First-principles data

francium technetium oxide (Fr4TcO5) (space group I4) by r²SCAN → average Fr Bader charge 0.84 e, average Tc Bader charge 2.39 e, average O Bader charge -1.15 e